DFT results

When NaLaSe2 (space group P-3m1) is calculated with G0W0+BSE (remark: doubtful), the binding energy of the lowest direct exciton is 0.501 eV, the energy of the lowest bright exciton is 3.266 eV and the refractive index at 589 nm with excitons is 2.539.

When Cs2NaAlCl6 (space group Fm-3m) is calculated with HSE06+BSE, the binding energy of the lowest direct exciton is 0.862 eV and the refractive index at 589 nm with excitons is 1.832.

When KScO2 (space group P63/mmc) (fixed KLuO2 cell) is calculated with HSE06+BSE, the binding energy of the lowest direct exciton is 0.831 eV, the energy of the lowest bright exciton is 4.808 eV and the refractive index at 589 nm with excitons is 2.050.

When GaNbO4 (space group Cmcm) is calculated with HSE06+BSE, the binding energy of the lowest direct exciton is 0.904 eV, the energy of the lowest bright exciton is 4.826 eV and the refractive index at 589 nm with excitons is 2.075.